Calculated properties

compound  space group  theory  result
Ta₂PtAl  Immm  r2SCAN  states at the Fermi level 0.56 per eV per atom
Ca₅BC₄Cl₃  Cmcm  r2SCAN  distance to the next valence band 0.00 eV
PaH₂Te  Pmmn  r2SCAN  plasma frequency 0.53 eV; rms Fermi velocity 1.58 ×10⁵ m/s; resistivity times mean free path 316 ×10⁻¹⁶ Ω m²; lowest plasma frequency 0.27 eV; highest plasma frequency 0.64 eV; resistivity times mean free path along best axis 235 ×10⁻¹⁶ Ω m²
RbUH₂Br₈  P1̄  r2SCAN+rVV10  quadrupole coupling size (H) 0.123 MHz; highest NQR line (H) 0.093 MHz